Calculated properties

Crystal & Case & Method & Remark & Result \\
\hline
reaction BF(OH$_{2}$)(g) + e⁻ → BF⁺(g) + H$_{2}$O(g) + 2e⁻ & - & r2SCAN-D4//ωB97X-D3(BJ) & not checked against measurements; the neutral has a lower form & thermochemical threshold energy at 0 K 10.76 eV \\
anatase TiO2 with 1 Mg for Ti and 2 Sb for Ti in 8 formula units & lowest arrangement found, stress-free, space group P2, the ideal anatase cell's axes a ≤ b, single domain at 0 K and fixed strain & LDA & the same calculation in r2SCAN+rVV10 missed its lab check & lowest principal static permittivity 16.2; middle principal static permittivity 24.4; highest principal static permittivity 29.8 \\